formula & system & theory & remark & product-complex free energy at 25 °C, referenced to the free reactants [kJ mol⁻¹] \\
\hline
the aqueous cleavage of the Si-N bond of Si(OH)3-NHSiF3 (a cluster model of silicon nitride) by OH⁻ & 3 further explicit waters, etchant at 1 mol/L, associative path & ωB97M-V/SMD//B3LYP-D4 & this method missed its lab check & -39.7 \\
the aqueous cleavage of the Ge-O bond of GeCl2(OH)-OGeH3 (a cluster model of GeO2) by acid hydrolysis with H3O⁺ & 3 further explicit waters, etchant at 1 mol/L, associative path & LC-ωPBE-D3(BJ)/SMD//B3LYP-D4 & this method missed its lab check & 36.0 \\
cleavage of the Ga–O bond of Ga(OH)$_2$(H$_2$O)–OSi(OH)$_3$, a molecular model of gallium silicate, by HF together with H$_3$O⁺ in water & 1 M pre-complexed etchant, +3 explicit H2O, new metal-ligand bond forms first & ωB97M-V/C-PCM//B3LYP-D4 & this method missed its lab check; includes the metal's uptake of water; the metal may hold too few waters; forms with a further bridge, which can be much lower, were left out & -35.3 \\
reaction of the SiO$_2$ model cluster Si(OSiH$_3$)$_2$(OH)-OSiH$_3$ with HF$_2$⁻ and NH$_4$⁺ in water that breaks the Si–O bond & 3 more waters included explicitly, 1 mol dm⁻³ etchant with its components already associated, proceeds associatively & ωB97M-V/C-PCM//B3LYP-D4 & this method missed its lab check & 25.0 \\
the aqueous cleavage of the In-Sb bond of InCl2(H2O)-SbH2 (a cluster model of InSb) by HBr & 3 further explicit waters, etchant at 1 mol/L, its parts already together, a path on which the metal first binds the new group & ωB97M-V/SMD//B3LYP-D4 & this method missed its lab check; includes the metal's uptake of water; the metal may hold too few waters & -1.9 \\
wet-etch step in which aqueous H$_3$PO$_4$ breaks the Si-O bond of SiH(OH)$_2$-OSiH$_3$ (a cluster representing HSQ) & 1 M etchant, 3 more waters treated explicitly, associative channel & PBE0-D3(BJ)/SMD//B3LYP-D4 & this method missed its lab check & 20.9 \\
the aqueous cleavage of the Si-O bond of Si(OSiH3)3-OH (a cluster model of SiO2) by HF with H3PO4 & 3 further explicit waters, etchant at 1 mol/L, its parts already together, associative path & ωB97M-V/C-PCM//B3LYP-D4 & this method missed its lab check & 22.7 \\
Al-O bond-breaking reaction in wet etching of Al silicate by aqueous HCl (cluster model Al(OH)$_2$(H$_2$O)-OSi(OH)$_3$) & 1 M pre-complexed etchant, +3 explicit H2O, new metal-ligand bond forms first & ωB97M-V/C-PCM//B3LYP-D4 & this method missed its lab check; includes the metal's uptake of water; the metal may hold too few waters; forms with a further bridge, which can be much lower, were left out & -13.3 \\
rupture of the Si–N linkage upon H$_2$PO$_4$⁻ attack on Si(NH$_2$)$_3$–NHSiH$_3$ (a molecular model of silicon nitride) in aqueous media & 1 M etchant, 3 more waters treated explicitly, associative channel & PBE0-D3(BJ)/SMD//B3LYP-D4 & this method missed its lab check & -29.4 \\
splitting of Ge(OH)$_3$-OGeH$_3$ (GeO$_2$ model cluster) at the Ge–O bond by H$_2$O$_2$ (its O–O bond remaining unbroken) under aqueous conditions & 1 M etchant, 3 more waters treated explicitly, associative channel & PBE0-D3(BJ)/SMD//B3LYP-D4 & this method missed its lab check & 34.2 \\
the aqueous cleavage of the Si-Si bond of Si(OH)3-SiH2OH (a cluster model of silicon) by HF2⁻ & 3 further explicit waters, etchant at 1 mol/L, associative path & ωB97M-V/SMD//B3LYP-D4 & this method missed its lab check & -132.8 \\
the aqueous cleavage of the Si-N bond of Si(OSiH3)2(NH2)-NHSiH3 (a cluster model of silicon oxynitride) by H3PO4 & 3 further explicit waters, etchant at 1 mol/L, associative path & LC-ωPBE-D3(BJ)/SMD//B3LYP-D4 & this method missed its lab check & -32.8 \\
aqueous oxidation of the Si-H bond of Si(SiH3)(NH2)(OH)-H (a cluster model of silicon with nitrogen) by H2O2 & reactants plus 3 explicit H2O, etchant conc. 1 M, multistep oxidative route & DLPNO-CCSD(T)/CBS//B3LYP-D4 plus ωB97M-V/SMD solvation & this method missed its lab check & -437.7 \\
the aqueous cleavage of the Si-Si bond of SiH(OH)2-SiH3 (a cluster model of silicon) by HF2⁻ & 3 further explicit waters, etchant at 1 mol/L, associative path & ωB97M-V/C-PCM//B3LYP-D4 & this method missed its lab check & -115.4 \\
the aqueous cleavage of the Si-Ge bond of Si(GeH3)(OH)2-GeH3 (a cluster model of SiGe) by HO2⁻ (keeping its O-O bond) & 3 further explicit waters, etchant at 1 mol/L, associative path & ωB97M-V/C-PCM//B3LYP-D4 & this method missed its lab check & -94.3 \\
aqueous cleavage of the Si-Si bond of SiH3-SiH3 (a cluster model of silicon) by F⁻ & 1 M etchant, 3 more waters treated explicitly, associative channel & ωB97M-V/SMD//B3LYP-D4 & this method missed its lab check & -42.0 \\
the aqueous cleavage of the Si-O bond of Si(OH)F2-OSiH3 (a cluster model of SiO2) by H2O2 (keeping its O-O bond) & 3 further explicit waters, etchant at 1 mol/L, associative path & r²SCAN-D4/SMD//B3LYP-D4 & this method missed its lab check & 41.6 \\
the aqueous cleavage of the Si-O bond of Si(OH)-O at a bridgehead of the cage Si(OSiH2O)3SiH (a cluster model of SiO2) by acid hydrolysis with H3O⁺ & 3 further explicit waters, etchant at 1 mol/L, associative path & PBE0-D3(BJ)/SMD//B3LYP-D4 & this method missed its lab check; probably too high, as the hydronium must stay beside the bond & 40.1 \\
cleavage of the Si–O bond by H$_2$SO$_4$ in water for the Si(OH)$_2$F-OSiH$_3$ cluster model of SiO$_2$ & 3 more waters included explicitly, 1 mol dm⁻³ etchant with its components already associated, proceeds associatively & r²SCAN-D4/SMD//B3LYP-D4 & this method missed its lab check & 39.3 \\
breaking of the Ge-Si bond in a cluster model of SiGe, Ge(SiH$_3$)(OH)$_2$-SiH$_3$, on reaction with NH$_2$O⁻ in the aqueous phase & 1 M etchant, 3 more waters treated explicitly, associative channel & LC-ωPBE-D3(BJ)/SMD//B3LYP-D4 & this method missed its lab check & -14.4 \\
aqueous oxidation of the Si-Si bond of SiF-Si across the dimer of a nine-atom cage cut from Si(100) and capped with H (a cluster model of silicon) by HO2⁻ & reactants plus 3 explicit H2O, etchant conc. 1 M, multistep oxidative route & LC-ωPBE-D3(BJ)/SMD//B3LYP-D4 & this method missed its lab check & -519.1 \\
aqueous cleavage of the Si-Si bond of Si(OSiH3)(SiH3)(OH)-SiH3 (a cluster model of silicon with oxygen) by OH⁻ & 1 M etchant, 3 more waters treated explicitly, associative channel & PBE0-D3(BJ)/SMD//B3LYP-D4 & this method missed its lab check & -106.9 \\
breaking of the Si-Ge bond in a cluster model of SiGe, SiH$_2$(OH)-GeH$_3$, on reaction with HF$_2$⁻ in the aqueous phase & 1 M etchant, 3 more waters treated explicitly, associative channel & ωB97M-V/C-PCM//B3LYP-D4 & this method missed its lab check & -94.7 \\
the aqueous cleavage of the Sn-O bond of Sn(OH)3-OSn(OH)3 (a cluster model of SnO2) by F⁻ & 4 further explicit waters, etchant at 1 mol/L, a path on which the metal first binds the new group & ωB97M-V/C-PCM//B3LYP-D4 & this method missed its lab check; includes the metal's uptake of water; the metal may hold too few waters; forms with a further bridge, which can be much lower, were left out & -103.2 \\